Calculated properties

Crystal  Case  Theory  Remark  Core-level C 1s binding-energy shift (relative to C bonded to 3 H and Al in gaseous AlMe2Cl) [eV]
α-quartz SiO$_2$(10$\bar{1}$0) bearing 7.6 vicinal Si-OH per nm²  C atom (bonded to 3 H and Al; C-Al 1.95 Å) of intact adsorbed AlMe2Cl, at a coverage of 0.76/nm²  PBEsol ΔSCF on r2SCAN+rVV10 geometries  not checked against measurements  -1.31